Simulation summary

formula & space group & case & method & result \\
\hline
K2RbI3 & Immm & - & vdW-DF3-opt1 & mean electron effective mass 0.31 electron masses \\
V2WFe & Fm-3m & - & HSE06 & density of states within about 0.2 eV of the Fermi level 0.204 states/eV per atom; mean Fermi velocity 3.957 10⁵ m/s \\
CsO & Cmce & (110) surface, 13.3 Å film & r2SCAN+D4 & ionization potential 2.03 eV \\
Al5NiRu5Nb & I-4m2 & V_Al⁰ center (site 3 of 3), periodic cell with 24 atoms & MS0 & density of states within about 0.4 eV of the Fermi level 0.574 states/eV per atom \\